SnTiS4 (#10) was studied in PBE+D3(BJ), where its DOS at the Fermi level equals 0.157 states/eV per atom. Hf3ZrO8 (#38) (+1.6% strain applied along the [100] axis) was studied in DFT-PBEsol, where its atomic volume equals 11.0 Å3/atom.